DFT results

Ir (space group Fm3̄m), cleavage through a sheet of Au on Ir sites in the (111) plane, 3.91 Au atoms/nm² (1 per 4 primitive surface cells), charge-neutral supercell, cleaved between atomic layers 2.22 Å apart by r2SCAN (remark: not checked against measurements) → change in the rigid work of separation per Au atom (from the pure crystal's) -1.16 eV, peak traction (in rigid separation) 35.7 GPa, relative change in the peak traction (from the pure crystal's) -15.9 %